DFT results

Task: estimate the HSE06 (relaxed in HSE06) + transition-state theory with r2SCAN prefactors result for missing oxygen atom in the amorphous InGaZnO4 network (168-atom cell, configuration 8) (remark: a learned potential made the glass; not checked against measurements; corrected for the glass's own relaxation; a lower path may be missing).
Answer: log10 of the pre-exponential factor of the diffusion coefficient in cm²/s, q = +2, from 100 to 400 °C -1.7

Q: What does HSE06 (relaxed in HSE06) + transition-state theory with r2SCAN prefactors give for amorphous indium zinc oxide (In:Zn = 1:2 in atomic ratio) with interstitial hydrogen (156-atom cell, configuration 6) (remark: a learned potential made the glass; the activation energy is too high, to judge by measurements)?
A: The log10 of the pre-exponential factor of the diffusion coefficient in cm²/s, q = +1, from 100 to 400 °C is -0.6.

Task: estimate the DD-PBE0 + transition-state theory with r2SCAN prefactors result for H interstitial in 4:2:3 (In:Ga:Zn) amorphous In-Ga-Zn oxide (168-atom cell, configuration 5) (remark: a learned potential made the glass; the activation energy is too high, to judge by measurements).
Answer: log10 of the pre-exponential factor of the diffusion coefficient in cm²/s, q = +1, from 100 to 400 °C -0.4

Task: estimate the HSE06 + transition-state theory with r2SCAN prefactors result for H interstitial in 2:1:1 (In:Ga:Zn) amorphous In-Ga-Zn oxide (171-atom cell, configuration 4) (remark: a learned potential made the glass; the activation energy is too high, to judge by measurements).
Answer: log10 of the pre-exponential factor of the diffusion coefficient in cm²/s, q = +1, from 100 to 400 °C -2.7

Task: estimate the DD-PBE0 + transition-state theory with r2SCAN prefactors result for V_O in a-In-Ga-Zn-O (In:Ga:Zn = 3:2:1) (174-atom cell, configuration 1) (remark: a learned potential made the glass; not checked against measurements).
Answer: log10 of the pre-exponential factor of the diffusion coefficient in cm²/s, q = +2, from 100 to 400 °C 0.1

Task: estimate the DD-PBE0 + transition-state theory with r2SCAN prefactors result for H interstitial in 4:1:1 (In:Ga:Sn) amorphous In-Ga-Sn oxide (155-atom cell, configuration 1) (remark: a learned potential made the glass; the activation energy is too high, to judge by measurements on In-Ga-Zn oxides).
Answer: log10 of the pre-exponential factor of the diffusion coefficient in cm²/s, q = +1, from 100 to 400 °C -1.7

Task: estimate the r2SCAN + transition-state theory result for an O vacancy in amorphous In-Zn oxide (In:Zn = 2:1) (168-atom sample no. 5) (remark: a learned potential made the glass; not checked against measurements; corrected for the glass's own relaxation).
Answer: log10 of the pre-exponential factor of the diffusion coefficient in cm²/s, q = +2, from 100 to 400 °C -1.3

Task: estimate the HSE06 (relaxed in HSE06) + transition-state theory with r2SCAN prefactors result for hydrogen interstitial (H_i) in amorphous In2O3 (180-atom cell, configuration 4) (remark: a learned potential made the glass; the activation energy is too high, to judge by measurements).
Answer: log10 of the pre-exponential factor of the diffusion coefficient in cm²/s, q = +1, from 100 to 400 °C -1.0

Task: estimate the DD-PBE0 + transition-state theory with r2SCAN prefactors result for amorphous indium gallium oxide (In:Ga = 1:2 in atomic ratio) with interstitial hydrogen (180-atom cell, configuration 5) (remark: a learned potential made the glass; the activation energy is too high, to judge by measurements).
Answer: log10 of the pre-exponential factor of the diffusion coefficient in cm²/s, q = +1, from 100 to 400 °C -0.3